First-principles data

compound; case; method; remark; result
diamond cubic silicon; gold substitutional adjacent to a boron substitutional, net spin 2 μB at charge 0 and 3 μB at charge -1; HISS; "the spin is unsure; the pair isn't bound at some charges; such values missed their lab check"; "ΔE_rel at q = 0, initial geometry q = -1 0.11 eV; Huang–Rhys factor S for relaxation in charge state 0 from the geometry of charge state -1 5.1; effective phonon energy ħΩ in charge state 0, along the 0/-1 configuration coordinate 21 meV; ΔE_rel at q = -1, initial geometry q = 0 0.11 eV; Huang–Rhys factor S for relaxation in charge state -1 from the geometry of charge state 0 5.1; effective phonon energy ħΩ in charge state -1, along the 0/-1 configuration coordinate 22 meV"
In interstitial in a-Ru50Zr50; relaxed from the largest voids, mean over sites; RPBE on r²SCAN geometries; "the same calculation in r2SCAN missed its lab check; a learned potential made the glass; a lower path may be missing; some hops end in hardly any well; single hops understate the barrier to diffusion"; lowest single-hop migration barrier 1.56 eV
amorphous In-Zn mixed oxide with a molar In-to-Zn ratio of 1:2; "O atom (bonded to 2 In and 2 Zn; 3.38 Å from the defect) at interstitial H (charge +1; as a hydroxyl; nearest metals Zn at 2.4 Å, Zn at 2.5 Å, Zn at 2.6 Å, In at 2.7 Å and Zn at 3.0 Å)"; HSE06 on r²SCAN geometries; "such values missed their lab check; a learned potential made the glass"; C_Q(¹⁷O) 2.00 MHz
rutile (titania); vanadium replacing titanium, net spin 1 μB at charge 0 and 2 μB at charge -1; r2SCAN meta-GGA; "depends on the cell's size; the host also self-traps holes; such energies were too low in their lab check"; vertical transition energy for radiative hole capture, initial charge state -1 0.97 eV
amorphous In-Zn mixed oxide with a molar In-to-Zn ratio of 5:1; O atom (bonded to 2 In and 1 Zn at 1.92 to 2.09 Å), defect-free, quenched sample 6; HSE06 on r²SCAN geometries; "such values missed their lab check; a learned potential made the glass"; C_Q(¹⁷O) 4.99 MHz
gas-phase dissociative ionization e⁻ + MgCl(SMe) → MgCl + SMe⁺ (rearranged) + 2 e⁻; -; B2GP-PLYP-D3(BJ)//ωB97X-D3(BJ); not checked against measurements; thermodynamic threshold energy at 0 K 11.02 eV
amorphous InGaZnO4 with a surface OH density of 6.9 nm⁻²; "band of the Ga-O stretch of OH bonded to Ga (the lower in wavenumber of 2 such; one mode per cell) at the reacting site before the step O-ZrCl3* + H2O → O-ZrCl2(OH)* + HCl (earlier: ZrCl4 binds at O-H and loses Cl as HCl), 1.2 nm² cell"; DFT (PBEsol); "such values missed their lab check in r2SCAN+rVV10; one small patch, and a learned potential made the glass; other bonds also changed, which the equation doesn't show"; harmonic frequency 610 1/cm
amorphous Ga-Zn mixed oxide with a molar Ga-to-Zn ratio of 1:2; "O atom (bonded to 1 Ga and 3 Zn; 3.18 Å from the defect) at an O vacancy (charge 0; the missing O was bonded to 1 Ga and 3 Zn; nearest metals Zn at 1.6 Å, Zn at 1.7 Å, Ga at 1.8 Å, Zn at 2.3 Å and Zn at 3.5 Å)"; HSE06 on r²SCAN geometries; "such values missed their lab check; a learned potential made the glass"; C_Q(¹⁷O) -3.50 MHz